| Crystal | Symmetry | Case | Theory | Remark | Result |
|---|---|---|---|---|---|
| Li2AgBiCl6 | R3 | Ti substituting for Bi, 1 in 4 | r²SCAN | - | net spin moment of the cell 1 μB; largest spin moment on one atom 0.890 μB |
| 3R β-CuCNS | R3m | V substituting for Cu, 25% V | PBEsol+SOC | - | net spin moment of the cell 4 μB; largest spin moment on one atom 2.707 μB; largest orbital moment on one atom, in size 0.064 μB |
| RbNaHg2Br6 | R-3 | Ga substituting for Hg, 1 in 8 | GGA-PBEsol | - | net spin moment of the cell 1 μB; largest spin moment on one atom 0.354 μB |
| CuBa2Si2O7 | C2/c | neutral V(Ba), 24-atom supercell | optPBE-vdW | - | net spin moment of the cell 0.002 μB; largest spin moment on one atom 0.000 μB |
| rutile VO2 | P42/mnm | Se substituting for O, 6.25% Se | HSE | - | net spin moment of the cell 6 μB; largest spin moment on one atom 1.183 μB |
| ScRbGeBr6 | P312 | Ti(Sc), 1 out of 6 | r2SCAN+D3(BJ) | - | net spin moment of the cell 1 μB; largest spin moment on one atom 0.923 μB |
| Zn3HgCd2S6 | P3m1 | Ga(Zn) (site 1 of 3), 1 out of 12 | SOGGA | doubtful: the moment doesn't fit the electron count, so bands are partly filled on this k-mesh | net spin moment of the cell 0.556 μB; largest spin moment on one atom 0.104 μB |
| Mn2La3Sb3O14 | R-3m | Sn(Sb), 1 out of 6 | TM | - | net spin moment of the cell 19 μB; largest spin moment on one atom 4.470 μB |
| YNbO4 | P2/c | neutral Nb interstitial, 24-atom cell | GGA-PBEsol | - | net spin moment of the cell 0.989 μB; largest spin moment on one atom 0.234 μB |
| c-zirconium(IV) nitride | - | Gd(Zr), 1 out of 12 | OFR2 | doubtful | net spin moment of the cell 6.89 μB; largest spin moment on one atom 6.605 μB |
| Cs2MgCrH6 | P-3m1 | neutral Cs vacancy, 30-atom cell | revTPSS | - | net spin moment of the cell 7 μB; largest spin moment on one atom 2.297 μB |
| TiSn2O4 | P42/mbc | P(Sn), 1 out of 8 | MS1 | doubtful: the cells may be in different spin or electronic states, so their differences needn't come from the stated change | net spin moment of the cell 0.333 μB; largest spin moment on one atom 0.159 μB |
| Fe4Bi3LaO12 | Pm | neutral V(Bi) (site 3 of 3), 40-atom supercell | r2SCAN+rVV10 | - | net spin moment of the cell 37 μB; largest spin moment on one atom 3.829 μB |
| wolframite-type indium niobate | - | Si(In), 1 out of 4 | vdW-DF2 | doubtful: the moment doesn't fit the electron count, so bands are partly filled on this k-mesh | net spin moment of the cell 0.878 μB; largest spin moment on one atom 0.411 μB |
| TiNa2TeO6 | R-3 | neutral Ti(Te), 40-atom supercell | LDA+U | doubtful: the moment doesn't fit the electron count, so bands are partly filled on this k-mesh | net spin moment of the cell 1.322 μB; largest spin moment on one atom 0.111 μB |
| RhCaF6 | R-3 | Sb(Ca), 1 out of 4 | r²SCAN | - | net spin moment of the cell 3 μB; largest spin moment on one atom 0.602 μB |